Computed values

According to DFT-HSE06, intermetallic Fe7Al2 [P-3m1] (9 GPa) has a magnetization M of 2.05 μB per atom.

According to MS1, the palladium ruthenium germanide PdRuGe [P6_3/mmc] has a ΔHf of -0.21 eV atom⁻¹.

At the DFT-r2SCAN level, GaBAs2 [P-4m2] (6 GPa) shows a lowest zone-center optical phonon frequency (negative if imaginary) of 115.3 1/cm, a κl,avg (300 K) of 70.19 W m⁻¹ K⁻¹, a lattice thermal conductivity perpendicular to the c axis at 300 K of 75.12 W m⁻¹ K⁻¹ and an average lattice thermal conductivity of the isotopically pure crystal at 300 K of 74.14 W m⁻¹ K⁻¹.

According to DFT-r2SCAN, Ga4AlN2As3 [R3m] (+0.5% biaxial strain in the (0001) plane) has an out-of-plane strain normal to (0001) of -0.243 %.